Simulation summary

BaCuAs (space group I4₁md), (100) face, 4.4 Å film | DFT-HSE06 | computed E_g^dir 0.545 eV
Ru₃CoRh₂Al₆ (space group Cmmm), neutral vacant ruthenium site (site 2 of 2), 36-atom cell | SG4 | electronic DOS in a window of about ±0.4 eV centered on the Fermi energy 0.496 states/eV per atom
WAl₁₂ (space group Im-3) | WC | electronic DOS in a window of about ±0.4 eV centered on the Fermi energy 0.334 states/eV per atom
Ca₂Ir₃AuGe₄ (space group P-4m2), neutral xenon interstitial defect, 30-atom cell | r2SCAN+SOC | electronic DOS in a window of about ±0.4 eV centered on the Fermi energy 0.403 states/eV per atom
MnPdTe (space group R3m), vanadium-for-manganese substitution, 1 in 8 | PET-OMat-S (machine-learned potential) | substitutional energy 0.61 eV
NbVN2 (space group P-6m2), Sn substituting for Nb (site 2 of 2), 1 in 12 | DFT-r2SCAN | substitutional energy 5.83 eV
ordered Cd₀.₆Zn₀.₄S₀.₆Te₀.₄ (space group Cm) | AM05 (remark: doubtful) | hole effective mass (harmonic mean over directions) 0.249 m_e
Ge₁₁C (space group C2), (100) face, 4.1 Å film | DFT-HSE06 (remark: doubtful) | work function 4.58 eV
Mn₃Co₂Pt₂Ni₅ (space group Pm), gold-for-platinum substitution (next to 4 Co, 4 Mn, 2 Ni and 2 Pt), 1 in 4 | GAM | electronic DOS in a window of about ±0.4 eV centered on the Fermi energy 0.991 states/eV per atom | DOS spin polarization near E_F -52.83 % | net μ_spin per cell 35.79 μB | largest single-site spin moment (m_max) 3.589 μB
K2AgBi (space group Cmcm), Sb substituting for Bi, 1 in 8 | DFT-r2SCAN | a 10.61 Å | b-axis lattice constant 8.474 Å | c-axis length 6.348 Å | mean dopant–neighbour distance over the 2 closest atoms 2.706 Å | relative variation of the volume per atom -0.555 %
NaRhF₆ (space group Fm-3m) | DFT (LDA) (remark: doubtful: the average over energy may be far from the value at the Fermi level itself, and can even change the other way) | electronic DOS in a window of about ±0.4 eV centered on the Fermi energy 0.549 states/eV per atom
NaPb2O6I (space group P21/c), Se substituting for O (site 1 of 3), 1 in 24 | DFT-PBEsol | computed maximum gap around the Fermi energy 1.758 eV | computed gap between the highest occupied and lowest unoccupied levels 1.758 eV